First-principles data

| compound | case | method | remark | result |
|---|---|---|---|---|
| NH$_2$/NH-terminated β-Si$_3$N$_4$(0001) with 6.0 NH$_2$ nm⁻² and 6.0 NH nm⁻² | surface N atom (bonded to Si, and to Mo of the adsorbate; accepting an H bond from N; level with the adsorbate-free surface's top heavy atom) beside the adsorbed product of the step N-MoF5* + NH3 → N-MoF4(NH2)* + HF (earlier: MoF6 binds at N-H and loses F as HF), areal coverage of 0.67 per square nanometer | PBEsol ΔSCF on r2SCAN+rVV10 geometries | its lab check passed, but had no case like this; the product may have lower forms; less sure, as electrons probably drifted into a level that the hole pulls down | N 1s core-level binding energy (CLBE, from the surface's pre-adsorption vacuum level, aligned to one measured peak) 400.91 eV; N 1s chemical shift referenced to the substrate's own N 1s line 0.36 eV |
| α-quartz SiO$_2$(0001) surface at a geminal hydroxyl coverage of 9.7 nm⁻² | N atom (in C11H25HfN3; bonded to H, 2 C and Hf; donating an H bond to O; N-C 1.47 to 1.48 Å, N-Hf 2.39 Å) of reacted HfCp(NMe2)3 (turned into C11H25HfN3 (with H2 from the slab, on O)), areal coverage of 0.70 per square nanometer | PBEsol ΔSCF on r2SCAN+rVV10 geometries | its lab check passed, but had no case like this; other products may be lower | N 1s core-level binding energy (CLBE, from the surface's pre-adsorption vacuum level, aligned to one measured peak) 406.14 eV |
| Ru(0001) slab with an ordered (2×2) overlayer of O adatoms in threefold hcp positions (¼ monolayer) | N atom (bonded to 2 C, and to Ru of the surface) of intact adsorbed pyridine, areal coverage of 0.99 per square nanometer | RPBE ΔSCF on r2SCAN+rVV10 geometries | its lab check passed, but had no case like this | N 1s binding energy (referenced to the Fermi level, calibrated to one measured line) 399.16 eV |
| clean m-HfO$_2$($\bar{1}$11) | N atom (bonded to 2 H and C, and to Hf of the surface; donating an H bond to O) of intact adsorbed aniline, areal coverage of 0.76 per square nanometer | HSE06 ΔSCF on r2SCAN+rVV10 geometries | its lab check passed, but had no case like this | N 1s core-level binding energy (CLBE, from the surface's pre-adsorption vacuum level, aligned to one measured peak) 405.47 eV |
| non-crystalline Al$_2$O$_3$ carrying 7.2 OH per nm² of surface | N atom (in C8H25MoN4; bonded to H, 2 C and Mo; donating an H bond to O) of reacted Mo(NMe2)4 (turned into C8H25MoN4 (with H from the slab, on O)), areal coverage of 0.90 per square nanometer | r2SCAN ΔSCF on r2SCAN+rVV10 geometries | its lab check passed, but had no case like this; one small patch, and a learned potential made the glass; the surface is metastable, as it has a lower form; other products may be lower | N 1s core-level binding energy (CLBE, from the surface's pre-adsorption vacuum level, aligned to one measured peak) 404.92 eV |
| bare AlN (10$\bar{1}$0) substrate | N atom (in C2H6N; bonded to 2 C, and to Al of the surface) of the adsorbed product of the step SiMe3(NMe2) → SiMe3* + NMe2*, areal coverage of 1.08 per square nanometer | r2SCAN ΔSCF on r2SCAN+rVV10 geometries | its lab check passed, but had no case like this; the product may have lower forms | N 1s core-level binding energy (CLBE, from the surface's pre-adsorption vacuum level, aligned to one measured peak) 402.19 eV; N 1s chemical shift referenced to the substrate's own N 1s line 1.08 eV; initial-state N 1s chemical shift referenced to the substrate signal 0.29 eV; final-state contribution to the N 1s core-level shift relative to the substrate peak 0.79 eV |
| bare TiN (100) substrate | N atom (bonded to O, and to Ti of the surface) of intact adsorbed NO, areal coverage of 0.86 per square nanometer | PBEsol ΔSCF on r2SCAN+rVV10 geometries | its lab check passed, but had no case like this | N 1s binding energy (referenced to the Fermi level, calibrated to one measured line) 397.30 eV; N 1s chemical shift referenced to the substrate's own N 1s line -0.13 eV |